Simulation summary

compound	symmetry	method	result
Se$_2$Te$_2$Y$_3$	C2/m, no. 12	r2SCAN meta-GGA	magnetic moment 0.00 μB per atom
In$_3$Mg$_3$Y$_2$	Pmmm, no. 47	r2SCAN meta-GGA	volume 24.1 Å³ per atom
AgCoTi$_4$	P4/mmm, no. 123	r2SCAN meta-GGA	ratio of the second-greatest to the greatest of the three principal plasma energies 1; share of sunlight that a flat surface absorbs 40 %; transmittance of daylight through a film 200 nm thick 0.00 %; plasmonic quality −ε1/ε2 at 555 nm 0.08; reflectance at 555 nm 59 %; contrast of the reflectance between polarisations at 555 nm 3 points
ordered Ta$_{1.5}$Nb$_{0.5}$C	P3m1, no. 156	r2SCAN meta-GGA	bulk modulus 263 GPa
Sc3ReO	C2/m	the Boltzmann equation for a metal (r2SCAN, scaled by Ziman's formula, with PBEsol's spin-orbit correction)	phonon-limited resistivity at 77 K by Ziman's formula in r2SCAN, with any correction for spin-orbit coupling 9.88 μΩ cm
ordered Cd$_{0.2}$Zn$_{0.8}$Se	I-4, no. 82	HSEsol	formation energy -0.83 eV per atom
PbMg2O4	Imma	r2SCAN meta-GGA	volume 12.3 Å³ per atom
Al$_2$S$_2$Se$_2$Zn	C2, no. 5	r2SCAN+rVV10	bulk modulus 51 GPa